r2SCAN+rVV10//rev-vdW-DF2 predicts that the reaction Al(acac)I2* → AlI2* + acac* on Al/Sc-terminated Al3Sc(111) (acac: acetylacetonate) (remark: this method puts whole depositions too far uphill) has a reaction energy with each species adsorbed separately of 0.48 eV.
DFT-PBEsol gives Ruddlesden-Popper Sr3Ti2O7 with 1 Ba for Sr in 2 formula units (stress-free, space group Cmmm, the ideal Ruddlesden-Popper cell's axes a ≤ b) (remark: the same calculation in PBEsol on the r2SCAN+rVV10 structure missed its lab check) an ε$_∞$,aa of 5.60, an electronic dielectric constant ε$_∞$ along b of 5.60 and an optical permittivity ε$_∞$ along c of 5.30.
DFT-r2SCAN predicts that a single oxygen vacancy flanked by 2 N that substitute for 2 O, near the interface of amorphous Al$_2$O$_3$ on amorphous InGaZnO$_4$ (at a depth of 0.7 Å in amorphous InGaZnO$_4$ from interface 2) (remark: one site in one model; one charge is only metastable; the glass itself may hold the carrier; includes a wider rearrangement of the stack; an unsure charge correction; the same calculation in HSE06 missed its lab check) has a defect level (+3/+2) above E$_V$ of a-InGaZnO$_4$ of 1.58 eV.
ωB97M-V/SMD//B3LYP-D4 with no outer waters predicts that [Fe(NH$_3$)$_4$(H$_2$O)$_2$]³⁺(aq) (high-spin octahedral, S = 5/2) has an IAO-derived charge on the iron atom of 1.94 e, a mean IAO charge per ammine ligand of 0.19 e, a mean q$_{IAO}$ per H₂O ligand of 0.14 e, an IAO partial charge of the most positively charged hydrogen atom of 0.454 e and an electron spin population at the iron centre of 4.38.
DD-PBE0 on HSE06 geometries predicts that N on O's site next to interstitial H in bixbyite In2O3 in Ia-3 (charge +1, spin 1/2, about C1 symmetry, nucleus: O with 4 In at 2.12 to 2.23 Å, 2.89 Å from the atom with the most spin) (remark: this charge is never the stable one; the sign means little, as η is near 1) has a ¹⁷O quadrupolar coupling constant C$_Q$ of -2.13 MHz.
DFT-r2SCAN predicts that Cl$_{C}$-F$_{i}$ in 4H-SiC in P6$_3$mc, no. 186 (4H structure, charge state 0, at the carbon site coordinated by 4 silicon atoms at 1.88 to 1.90 Å) has a Si Bader charge averaged over 2 atoms located 3.1 Å from the center of the defect of 2.74 e, a Bader partial charge q on one carbon atom lying 3.1 Å from the defect center of -2.70 e, a Bader partial charge q on one carbon atom lying 3.2 Å from the defect center of -2.73 e, a Bader partial charge q on one carbon atom lying 3.6 Å from the defect center of -2.71 e, a C Bader charge averaged over 2 atoms located 3.7 Å from the center of the defect of -2.74 e and a Bader partial charge q on one carbon atom lying 3.9 Å from the defect center of -2.75 e.
ωB97M-V//PBE0-D3(BJ) gives the gas-phase reaction SnMe3(nBu) → SnMe3 + nBu a BDE at 298 K of 278.6 kJ/mol, a Gibbs free energy of reaction at 298 K and 1 bar of 222 kJ/mol, a Gibbs free energy of reaction at 500 K and 1 bar of 182 kJ/mol and a Gibbs free energy of reaction at 700 K and 1 bar of 142 kJ/mol.
RPBE//r2SCAN+rVV10 predicts that the reaction Zn(NMe2)* + F* + Ga(NMe2)3(g) → Zn(NMe2)2* + GaF(NMe2)2(g) at a top Zn atom (originally bonded to 5 F) on ZnF2(110) (1.65 nm² cell) (remark: not checked against measurements; a state may be metastable) has a ΔE$_{rxn}$ for the ligand-uptake step of -0.40 eV.